Simulation summary

Q: What does r2SCAN ΔSCF on r2SCAN+rVV10 geometries give for an O atom (bonded to Ru) of intact adsorbed RuO4 on clean In0.5Ga0.5As(110) slab (coverage 0.69 × 10¹⁴ cm⁻²) (remark: not checked against measurements; the alloy is an ordered stand-in; a bond of the surface opens)?
A: The initial-state contribution to the oxygen 1s chemical shift from oxygen bonded to ruthenium in RuO4 vapour is -0.48 eV.